* Sr6Y2Al4O15 (space group C2): r²SCAN enthalpy of formation -3.35 eV atom⁻¹
* Ba3SrSi8O8N8 (space group P1): HSE06 enthalpy of formation -2.16 eV atom⁻¹
* CaZn15Ta8N24 (space group P1): r2SCANh enthalpy of formation -0.74 eV atom⁻¹
* Dy4Sb3 (space group I-43d): r²SCAN enthalpy of formation -1.18 eV atom⁻¹
* Cu3Ti-type Cu3Sn: r2SCAN+rVV10 enthalpy of formation 0.01 eV atom⁻¹ [expt.: formation enthalpy -32.8 kJ/mol (orthorhombic Cu3Ti type)]
* Be8Al8VSi7N24 (space group P1): r²SCAN enthalpy of formation -1.40 eV atom⁻¹
* La3Ni3Sn (space group Cmcm): r²SCAN enthalpy of formation -0.44 eV atom⁻¹
* Ba(C2H2O4)(C2O4)·2H2O (space group C2/c): r²SCAN enthalpy of formation -1.36 eV atom⁻¹
* tetradymite-type Sb2Te2Se (space group R-3m): HSE06+D3 enthalpy of formation -0.19 eV atom⁻¹
* Tl3TaSe4 (space group I-43m): r2SCAN+rVV10 enthalpy of formation -0.68 eV atom⁻¹
* Li2FeI4 (space group P-42m): r2SCAN+rVV10 enthalpy of formation -0.88 eV atom⁻¹
* KMo3Te3 (space group P63/m): r2SCAN+rVV10 enthalpy of formation -0.57 eV atom⁻¹
* Sr16Co7GeTe8O48 (space group P-1): r2SCAN+U enthalpy of formation -2.23 eV atom⁻¹
* Cd5Te4Se (space group Imm2): r2SCAN+rVV10 enthalpy of formation -0.55 eV atom⁻¹
* CePd2Ge2 (space group I4/mmm): r²SCAN enthalpy of formation -0.84 eV atom⁻¹
* Zr2N (space group I41/amd): r²SCAN enthalpy of formation -1.38 eV atom⁻¹
* CuIn3P2Te2 (space group P-4m2): r²SCAN enthalpy of formation -0.36 eV atom⁻¹
* Sc2W3Si4 (space group Pnma): r²SCAN enthalpy of formation -0.60 eV atom⁻¹
* Ba8MnZr7O24 (space group Pm-3m): r2SCAN0 enthalpy of formation -3.49 eV atom⁻¹
* WCo (space group P63/mmc): r²SCAN enthalpy of formation 0.14 eV atom⁻¹
* 14H-carborundum: r²SCAN enthalpy of formation -0.30 eV atom⁻¹ [expt.: SiC (phase not stated): formation enthalpy -65.3 kJ/mol (298 K, marked uncertain)]
* TmNb2Al4 (space group I4/mmm): r2SCAN+rVV10 enthalpy of formation -0.47 eV atom⁻¹
* In2V2O7 (space group Fd-3m): r²SCAN enthalpy of formation -2.20 eV atom⁻¹
* MgRu2Sb (space group Fm-3m): r2SCAN+rVV10 enthalpy of formation -0.24 eV atom⁻¹
* Ba4Ti3O10 (space group Fmm2): r2SCAN+rVV10 enthalpy of formation -3.43 eV atom⁻¹
* Cd8Sn4Ge4SbP15 (space group P1): r2SCANh enthalpy of formation -0.16 eV atom⁻¹
* Rb3(O2)2F (space group Immm): r²SCAN enthalpy of formation -1.39 eV atom⁻¹
* CaCe2P3 (space group P-3m1): r²SCAN enthalpy of formation -1.60 eV atom⁻¹
* InMo3Se3 (space group P63/m): r2SCAN+rVV10 enthalpy of formation -0.50 eV atom⁻¹
* barium orthoborate (Ba3(BO3)2) (space group R-3c): r²SCAN enthalpy of formation -3.02 eV atom⁻¹
* Pb8Ti8O23 (space group Pm): r2SCAN+U enthalpy of formation -2.48 eV atom⁻¹
* Sr2GeTe2S2 (space group P21/m): r2SCAN+rVV10 enthalpy of formation -1.43 eV atom⁻¹